Calculated properties

| Compound | Space group | Case | Method | Remark | Static permittivity | lab value |
|---|---|---|---|---|---|---|
| B1 NaBr | - | (001) in-plane biaxial strain of -3.6% | PBEsol | - | 6.3 | unstrained NaBr (NaCl type, Fm-3m): static permittivity 6.1 |
| B₅P₃As₂ | R3m, rhombohedral | -1.5% axial strain in the [0001] direction | PBEsol | - | 9.7 | - |
| rutile-type SiO₂ | - | uniaxial [110] strain of +2.4%, laterally clamped | r2SCAN | - | 12.1 | unstrained SiO2 (amorphous, fused quartz): static permittivity 3.9 (at 1 MHz) |
| ZnMgO₂ | P3m1, trigonal | - | PBEsol | - | 7.6 | - |
| 8H-ZnS | P63mc | - | PBEsol | - | 8.9 | ZnS (phase not stated): static permittivity 8.6 |
| tetragonal BiOBr | - | - | PBE+D3(BJ) | - | 40.1 | - |
| NbCsF₆ | R-3, rhombohedral | -1.5% axial strain in the [0001] direction | PBEsol | - | 6.5 | - |
| anatase-type ZrO2 | I41/amd | - | PBEsol | - | 15.6 | ZrO2 (phase not stated): static permittivity 25 (approximate value) |
| α-V2O5 | Pmmn | - | PBE+D3(BJ) | - | 18.4 | static permittivity 14 |
| Na₃K₂Br₅ | I4/mmm, tetragonal | lattice fixed to that of K₂Na₃Cl₅ | r2SCAN | - | 5.1 | - |
| CdS | P6₃/mmc, hexagonal | -1% axial strain in the [11-20] direction | PBEsol | doubtful | 29.3 | unstrained CdS (P63mc): static permittivity 9.53 (single crystal, SAW substrate) |
| w-BAs | - | +2% (0001) biaxial strain, out-of-plane dimension fixed | PBE | - | 9.9 | - |
| Al₂InP₃ | P3m1, trigonal | 6 GPa | PBE | - | 10.9 | - |
| YbH2 | Pnma | +1% uniaxial strain along [100] | PBEsol | - | 9.2 | - |
| calcite (CaCO₃) | - | - | r2SCAN | - | 8.5 | static permittivity 8 (calcite, 300 K) |
| AlInPAs | Pmm2, orthorhombic | shear strain of +4.5% between the [100] and [001] directions | PBEsol | doubtful | 13.3 | - |